First-principles data

## ZnO, Cu$_\text{Zn}$-V$_\text{Zn}$ pair, charge -2, spin 1/2, about Cs symmetry, nucleus: Cu with 4 O at 1.82 to 2.08 Å, part of the defect and with the most spin
HSE06 hybrid DFT results
remark: transition-metal guests' couplings missed their lab check; the orbital term is left out, and may be large
⁶³Cu anisotropic hyperfine constant b (A∥ = a + 2b): 284 MHz

## Si, Zn$_\text{Si}$-Cu$_\text{i}$ pair, charge +1, spin 1, about C3v symmetry, nucleus: Cu with 1 Zn at 2.34 Å and 6 Si at 2.55 to 2.58 Å, part of the defect, 2.58 Å from the atom with the most spin
HSE06 hybrid DFT results
remark: transition-metal guests' couplings missed their lab check; the ground state is unsure; probably depends on the cell's size; the orbital term is left out, and may be large
⁶³Cu anisotropic hyperfine constant b (A∥ = a + 2b): 3.84 MHz